LuPdSn (P-62m) / r2SCAN meta-GGA / unscreened plasma energy of the conduction electrons: 3.54 eV / minimum Drude plasma frequency over polarization directions: 2.66 eV / lowest plasmon energy ħω_pl: 14.53 eV / LSPR quality factor −ε′/ε″ (λ = 633 nm): 0.13 / solar absorptivity of the opaque material: 46 % / daylight transmission at 10 nm thickness: 28 %
CsSb(AsO4)2 (P-3) / r2SCAN meta-GGA / atomic volume: 17.0 Å3/atom
Ni2Pd5Au2 (P-1) / r2SCAN + spin-orbit coupling / MAE per unit volume: 0.40 MJ/m³ / magnetocrystalline anisotropy energy: 0.17 meV per magnetic atom / magnetocrystalline anisotropy field μ₀H_A: 3.8 T / magnetic hardness parameter κ: 2.66 / theoretical maximum energy product: 14 kJ/m³ / spin magnetisation: 0.27 T
Mg5In2Sn2 (C2/m) / r2SCAN meta-GGA / atomic volume: 24.1 Å3/atom
BaAgBi (P-6m2) / r2SCAN+rVV10 / absorption cross section per unit volume of a small sphere in water from 400 to 700 nm: 13 μm²/μm³ / absorption cross section per unit volume of a small sphere in water from 700 to 1350 nm: 1.9 μm²/μm³
Sb3O7F (Cmmm) / HSE06 hybrid DFT / theoretical smallest direct band-gap energy E_g,dir: 1.82 eV / theoretical SOC-corrected band gap: 1.11 eV / theoretical minimum direct band gap with spin-orbit coupling: 1.82 eV
ordered BeBr1.5Cl0.5 (Cm) / r2SCAN + spin-orbit coupling / spin splitting of the valence band: 26 meV / conduction-band spin splitting: 0.00 meV
CeIr2Ge2 (P4/nmm) / r2SCAN meta-GGA / average atomic basin volume of cerium from Bader analysis: 19.4 Å³ / average atomic basin volume of iridium from Bader analysis: 21.7 Å³ / average atomic basin volume of germanium from Bader analysis: 14.2 Å³
CaBr2·2H2O (C2/m) / r2SCAN+rVV10 shifted to the HSE06 gap / refractive index along the b axis at 589 nm: 1.63 / RI at 589 nm (41° from the c axis): 1.64 / principal refractive index at 589 nm (49° from a): 1.72
Cs2HgF6 (P63mc) / r2SCAN shifted to the HSE06 gap / theoretical absorption threshold measured from the band-gap energy: 0.04 eV / lowest photon energy with direct absorption coefficient α_dir ≥ 10 μm⁻¹: 3.56 eV / α at 589 nm (direct transitions only): 0.00 per μm / ideal solar cell efficiency for a 0.5 μm thick absorber with direct absorption only: 4.0 %
Y4AsS3 (I4/mmm) / r2SCAN meta-GGA / ε′(633 nm): -3.2 / ε″(633 nm): 1.3
Ba2Zr7O16 (R-3) / r2SCAN meta-GGA / average electron effective mass: 2.60 m₀